hybrid DFT (HSE06) gives a Si atom (bonded to 4 O at 1.59 to 1.74 Å; 0.0 Å from the defect's centre; 0.6 Å into the amorphous SiO2 from the interface) at a regular Si atom (as a self-trapping site) (charge +2; 0.6 Å into the amorphous SiO2 from the interface) in a stack of monoclinic HfO2(001) slab supported on non-crystalline SiO2 (remark: one small model of the interface) an intrinsic-atomic-orbital (IAO) charge of Si (ground state) of 1.78 e.
hybrid DFT (HSE06) predicts that a Si atom (bonded to 3 O at 1.64 to 1.67 Å; 2.1 Å from the defect's centre; 5.9 Å into the amorphous SiO2 from the interface) at an O vacancy (charge +1; spin moment 1 μB; 4.6 Å into the amorphous SiO2 from the interface) in a stack of 4H-SiC(1-100)/SiO2 interface structure (remark: one small model of the interface; atoms move off their sites) has an intrinsic-atomic-orbital (IAO) charge of Si (ground state) of 1.40 e.